PdAgCuSb (P3m1) by PET-OMAD-S (machine-learned potential) -> average volume per atom 17.3 Å³/atom